PET-MAD-S 1.6 (machine-learned potential) predicts that PbPtCo2O4 (No. 10) has a bulk modulus of 196 GPa.
DFT (r2SCAN) predicts that La2LuAlO6 (No. 123) has a calculated band gap of 1.63 eV.
DFT (PBEsol) predicts that Zn2SeS (No. 156) (ε_[11-20] = -2%, uniaxial) has a lowest optical phonon at the zone centre (negative if imaginary) of 44.00 cm⁻¹, a mean electronic relative permittivity of 6.644 and a long-wavelength refractive index (mean over directions) of 2.578.
DFT-LDA gives a sheet of GeSb2SeTe3 (uniaxial strain of +3.6% in the sheet plane, transverse to the shortest primitive vector, no Poisson relaxation) a calculated smallest direct gap of 0.509 eV.